Calculated properties

CuBaAs (space group P-6m2); vdW-DF2; ΔE_f -0.84 eV atom⁻¹
ZrY3 (space group Pm-3m); DFT-r2SCAN; density of states N(E) averaged over approximately E_F ± 0.2 eV 1.423 states/eV per atom; average band velocity magnitude at E_F 2.639 10⁵ m/s; intraband plasma frequency ω_p (isotropic average) 3.098 eV; mean ρ_0 × λ over crystal directions 15.49 10⁻¹⁶ Ω m²